DFT results

Formula, Case, Functional, Remark, Chlorine–hafnium bond length [Å], H···A contact length of the accepted hydrogen bond (D = O) [Å], Vertical distance above the highest heavy atom of the adsorbate-free surface [Å]
"hydroxylated α-cristobalite SiO₂(101) (single silanols, 4.9 OH/nm²)", "Cl atom (in C3H7Cl2HfO; bonded to Hf; accepting an H bond from O; one of 2 alike) of the adsorbed product of the step O-HfCl3* + iPrOH → O-HfCl2(OiPr)* + HCl (earlier: HfCl4 binds at O-H and loses Cl as HCl), surface concentration Γ = 0.61 nm⁻²", r²SCAN+rVV10, the product may have lower forms, 2.40, 2.19, 1.6